| crystal | symmetry | system | functional | remark | result |
|---|---|---|---|---|---|
| BN | F-43m | Cl on N's site, charge +2, no free-carrier scattering, 1e20 defects/cm³ | HSE06 (partly with r2SCAN force constants) + T-matrix and Boltzmann transport | the same calculation in r2SCAN missed its lab check on dopants that give free carriers; from a small supercell, whose images affect the defect strongly | ⟨τ_ph-def⁻¹⟩ at 3 THz (mass difference only) 0.066 ns⁻¹; ⟨τ_ph-def⁻¹⟩ at 4 THz (mass difference only) 0.23 ns⁻¹; ⟨τ_ph-def⁻¹⟩ at 6 THz (mass difference only) 1.5 ns⁻¹; ⟨τ_ph-def⁻¹⟩ at 8 THz (mass difference only) 6.6 ns⁻¹; ⟨τ_ph-def⁻¹⟩ at 12 THz (mass difference only) 94 ns⁻¹; ⟨τ_ph-def⁻¹⟩ at 16 THz (mass difference only) 84 ns⁻¹ |
| IGZO (InGaZnO4) | P2/m, monoclinic | Ag replacing Ga, Ga and Zn ordered in rows, charge -1, spin 1/2, about Cs symmetry, nucleus: In with 6 O at 2.16 to 2.23 Å, 3.68 Å from the atom with the most spin | HSE06 | the isotropic part lacks core polarization | ¹¹⁵In hyperfine A-tensor eigenvalue with the smallest absolute value -12.7 MHz; principal ¹¹⁵In hyperfine coupling constant of intermediate magnitude -14.7 MHz; largest-magnitude principal component of the indium-115 hyperfine interaction -14.9 MHz |
| amorphous WO3 with 4.1 × 10¹⁴ OH/cm² (model of W native oxide) | - | MoCl5 adsorbed on a full inhibitor layer of butylphosphonic acid (bound by BuPO3H2 + OH* → PC4H10O3* + H2O; 1.4 per nm²), at a gas pressure of 10 Pa, in a 1.46 nm² simulation cell | transition-state theory on rev-vdW-DF2//r2SCAN+rVV10 | not checked against measurements; one patch of a glass that a learned potential made; with estimated vibrations | common logarithm of the fraction of sites occupied by the intact molecule at equilibrium at 400 °C, disregarding reactions -8.5 |
| sapphire (aluminium oxide) | - | Au replacing Al, charge state -2, off-center Au, free-carrier scattering neglected, defect concentration 1×10²⁰ cm⁻³, 300 K, RTA | r2SCAN + T-matrix and Boltzmann transport | this method missed its lab check on dopants that give free carriers; the defect's scattering is probably a little low | phonon frequency at 50% cumulative lattice thermal conductivity 5.3 THz; Λ_ph at 50% cumulative κ_ph 32 nm |
| 5-layer stack of MoS2 in AbA BcB CbC BaB AcA stacking | - | site order: bottom to top, uppercase = anion | optB86b-vdW | not checked against measurements | mean electrostatic potential at the atomic positions in layer 2 referenced to that in layer 1 (bottom layer counted first) -50.4 mV; mean electrostatic potential at the atomic positions in layer 3 referenced to that in layer 2 (bottom layer counted first) -1.1 mV; mean electrostatic potential at the atomic positions in layer 4 referenced to that in layer 3 (bottom layer counted first) -58.2 mV; mean electrostatic potential at the atomic positions in layer 5 referenced to that in layer 4 (bottom layer counted first) -66.6 mV |
| titanium (Ti) | P63/mmc, hexagonal | Si interstitial migration | PBEsol on r2SCAN geometries | not checked against measurements | solution energy at the highest saddle point, relative to bulk Si 0.88 eV |
| RhF⁺ formation from gas-phase RhOF (e⁻ + RhOF → RhF⁺ + O + 2e⁻) | - | - | CCSD(T)//ωB97X-D3(BJ) | not checked against measurements; some of this molecule's thresholds have a large triples correction | thermochemical threshold E_th(0 K) 13.40 eV |
| reaction AlH2(acac)* → AlH(acac)* + H* on Al/Co-terminated CoAl(110) | - | acac: acetylacetonate | optB88-vdW//rev-vdW-DF2 | this method puts whole depositions too far uphill | reaction energy with each species adsorbed separately -0.07 eV |
| amorphous 4:1:1 indium-gallium-zinc oxide | - | In atom (bonded to 5 O at 2.05 to 2.26 Å), quenched, defect-free, sample ID 2 | r2SCAN with semicore states | such values missed their lab check, which had only other elements; a learned potential made the glass | C_Q(¹¹⁵In) -381 MHz |
| bare (010) surface of NiSi (space group Pnma, b < a and b < c) | - | F atom (bonded to Si of the surface; one of 2 alike) of reacted octafluorocyclobutane (split into C4F6 (with no bond to the surface) and 2 × F (on Si)), areal coverage of 0.89 per square nanometer | PBEsol ΔSCF on r2SCAN+rVV10 geometries | not checked against measurements; the thin slab distorts; the surface is metastable, as it has a lower form; other products may be lower | F 1s core-electron binding energy shift (ΔCEBE) relative to F bound to C in an isolated C4F8 molecule once the adsorbate-free substrate's work function is added -4.93 eV |
| the gas-phase reaction SbH2(OH) → SbH + H2O | - | - | transition-state theory on ωB97M-V//PBE0-D3(BJ) | not checked against measurements; the products need a change of spin | log10 k∞ (s⁻¹) at 200 °C -9.5; log10 k∞ (s⁻¹) at 300 °C -5.5; log10 k∞ (s⁻¹) at 400 °C -2.6 |
| gas-phase dissociative ionization e⁻ + MoCl3(OMe) → MoCl3 + OCH3⁺ (rearranged) + 2 e⁻ | - | - | ωB97M-V//ωB97X-D3(BJ) | not checked against measurements | thermochemical threshold E_th(0 K) 10.36 eV |